Task: estimate the r²SCAN result for CaSrBa2C4O12 (Pm).
Answer: highest zone-center phonon frequency of the computed cell 1528 1/cm and E_mix (ref. BaCaC2O6 and BaSrC2O6, both P21/m) 3.539 meV atom⁻¹

Q: What does SevenNet-0 (machine-learned potential) give for AlInGa2O4F4 (Amm2)?
A: The highest zone-center phonon frequency of the computed cell is 712.2 1/cm and the E_mix (ref. AlGa3O4F4 and AlIn3O4F4, both P3m1) is 27.33 meV atom⁻¹.